Computed values

Mg5Cu2As4 (P-4m2, tetragonal); r²SCAN; −ΔE_rxn for N2 uptake: 1.11 eV per molecule; first-step N2 uptake by mass: 3.7 %